HISS+SOC gives TaZrSrBaO$_{6}$ [I$\bar{4}$m2] a theoretical electronic band gap of 0.00 eV.

HSE06 predicts that TiMnCu$_{2}$S$_{4}$ [Fmm2] (lattice parameters set to Cu$_{2}$MnZrS$_{4}$ values) has a theoretical electronic band gap of 1.98 eV.

PBEsol predicts that GaRhU [P$\bar{6}$2m] has a theoretical electronic band gap of 0.00 eV. In the lab, GaRhU (P-62m) shows a band gap of 0 eV (ZrNiAl type, a metal, no gap).

HSEsol predicts that Ga4AlBP4Sb2 [Cm] (on the lattice of Ga4AlBAs4Sb2) has a theoretical electronic band gap of 1.12 eV.